First-principles data

According to rev-vdW-DF2, the surface reaction IrF_ad → Ir_ad + F_ad on N/Ir(111) (N precoverage 3.9 atoms nm⁻²) (periodic surface cell of 1.03 square nanometres) (remark: this method puts whole depositions too far uphill) has a ΔrE for separately adsorbed species of 1.09 eV. At the r²SCAN+rVV10//rev-vdW-DF2 level, the reaction RhCl(PF3)2* + B* → Rh(PF3)2* + BCl* on the Rh(100) surface (remark: this method puts whole depositions too far uphill; a bond is so stretched that an adsorbate may be little more than its pieces; a ligand is bound by another atom than usual) shows a ΔrE for separately adsorbed species of 0.41 eV. At the r²SCAN+rVV10//rev-vdW-DF2 level, Ru(PF3)5* → Ru(PF3)4* + PF3* on Ru(0001) precovered with 2.5 I atoms/nm² (periodic surface cell of 1.59 square nanometres) (remark: this method puts whole depositions too far uphill; an adsorbed state may be short-lived; the layer rearranges into a lower form than its reference; the layer has a lower arrangement that the search missed; the search may have missed a lower arrangement of the layer) shows a ΔrE for separately adsorbed species of -3.50 eV. At the optB88-vdW//rev-vdW-DF2 level, CH3CH2CH2CH3* → CH3CH2CH2CH2* + H* on Al/Ru-terminated RuAl(110) (remark: not checked against measurements) shows a ΔrE for separately adsorbed species of 0.07 eV.